According to SevenNet-0 (machine-learned potential), L12 AlPt3 has a wavenumber of the lowest-lying optical phonon at the Brillouin zone centre (negative if imaginary) of 67.02 cm⁻¹.
According to SevenNet-l3i5+D3(BJ) (machine-learned potential), HfO2 in P6222 has a formation energy from the elements of -3.2 eV atom⁻¹. When HfO2 (phase not stated) is measured, the formation enthalpy is -1114 kJ/mol (298 K).
At the PBEsol level, zinc-blende SiGe in F-43m shows a lattice parameter a of 5.557 Å, a ρ of 3.899 g cm⁻³ and a ⟨dNN⟩ of 2.406 Å.
At the LDA level, Zn2SSe in P3m1 (-1.5% biaxial strain in the (0001) plane) shows a lattice strain Δd/d0 of the (0001) planes of 0.961 %.